compound  symmetry  experimental value  method  result
HfZrRuNi  P4mm  -  DFT-PBEsol  crystal density 11.01 g/cm3; ⟨dNN⟩ 2.742 Å; lattice parameter a 3.186 Å; cell length c 6.383 Å; ⟨d⟩ from the Zr site to its 8 NNs 2.786 Å
ZrAu2  Cmmm  -  DFT-PBEsol  crystal density 14.91 g/cm3; ⟨dNN⟩ 2.751 Å; lattice parameter a 4.677 Å; cell length b 8.090 Å; cell length c 2.856 Å; ⟨d⟩ from the Zr site to its 14 NNs 3.025 Å
EuNiGe3  I4mm  a = 4.339, c = 9.887 Å (BaNiSn3 type, polycrystal)  DFT-PBEsol  crystal density 7.971 g/cm3; ⟨dNN⟩ 2.480 Å; lattice parameter a 4.288 Å; cell length c 9.711 Å; ⟨d⟩ from the Ni site to its 5 NNs 2.335 Å
TaRh3  P63/mmc  -  DFT-r2SCAN  crystal density 14.09 g/cm3; ⟨dNN⟩ 2.710 Å; lattice parameter a 5.497 Å; cell length c 4.410 Å; ⟨d⟩ from the Rh site to its 12 NNs 2.730 Å